Computed values

Calculations on Pt4Ru (I4/mmm, #139) with PBE yield a lattice constant a of 2.765 Å, a lattice constant c of 19.86 Å, a density of 19.27 g/cm³, a mean distance to the nearest neighbour of 2.732 Å and a shortest distance between two atoms of 2.710 Å.

Calculations on an ultrathin sheet of TiWTe2Se2 with PBEsol (remark: doubtful) yield a lattice constant a of 3.348 Å.

With PBE, we obtain for InScCs2F6 (Fm-3m, #225) a lattice constant a of 9.462 Å, a density of 4.231 g/cm³, a mean distance to the nearest neighbour of 2.370 Å and a shortest distance between two atoms of 2.041 Å.

With r2SCAN, we obtain for a zirconium atom occupying a titanium lattice site (Zr_Ti) (site 4 of 4) in Ti7CN6 (R-3m, #166) (dopant: Zr, 4.76%) a lattice constant a of 3.016 Å, a lattice constant c of 51.75 Å, a mean distance from the doped site to its 6 nearest neighbours of 2.196 Å and a change in volume per atom of 1.422 %.

Calculations on a strontium atom occupying a lanthanum lattice site (Sr_La) in rhombohedral lanthanum aluminium oxide (R-3c, #167) (dopant: Sr, 12.5%) with r2SCAN yield a lattice constant a of 5.357 Å, a lattice constant c of 13.11 Å, a mean distance from the doped site to its 12 nearest neighbours of 2.714 Å and a change in volume per atom of -0.136 %.

With PBEsol, we obtain for In3AgAu7Ni5 (Amm2, #38) a lattice constant a of 9.044 Å, a lattice constant b of 5.622 Å and a lattice constant c of 9.825 Å.

Calculations on a gallium atom occupying a cadmium lattice site (Ga_Cd) (7-fold site) in Cd4CaBaSb4 (P2/m, #10) (dopant: Ga, 12.5%) with PBE yield a lattice constant a of 7.811 Å, a lattice constant b of 4.833 Å, a lattice constant c of 8.312 Å, a mean distance from the doped site to its 7 nearest neighbours of 3.111 Å and a change in volume per atom of -0.278 %.

With PBE, we obtain for AlMn2Sb (P21, #4) a lattice constant a of 4.938 Å, a lattice constant b of 4.992 Å, a lattice constant c of 4.944 Å, a density of 7.048 g/cm³, a mean distance to the nearest neighbour of 2.535 Å and a β of the conventional cell of 90.59 °.

With PBEsol, we obtain for Cd substituting for Cu in NaCuO (I4/mmm) (1 in 12) a lattice constant a of 8.865 Å, a lattice constant c of 4.676 Å, a mean distance from the doped site to its 2 nearest neighbours of 2.185 Å and a change in volume per atom of 2.285 %.

Calculations on a boron atom occupying a carbon lattice site (B_C) (site 5 of 5) in TaSi4C5 (P3m1, #156) (sublattice concentration 1/20) with PBEsol yield a lattice constant a of 3.154 Å, a lattice constant c of 13.03 Å, a mean distance from the doped site to its 4 nearest neighbours of 1.941 Å and a change in volume per atom of 1.011 %.

Calculations on Pb substituting for Al in InAl3As4 (P-43m) (1 in 12) with PBE yield a lattice constant a of 5.895 Å, a mean distance from the doped site to its 4 nearest neighbours of 2.807 Å and a change in volume per atom of 2.863 %.

Calculations on Cd substituting for Au in Ti6IrAu (Pm-3) (1 in 4) with PBEsol yield a lattice constant a of 5.007 Å, a mean distance from the doped site to its 12 nearest neighbours of 2.849 Å and a change in volume per atom of 0.768 %.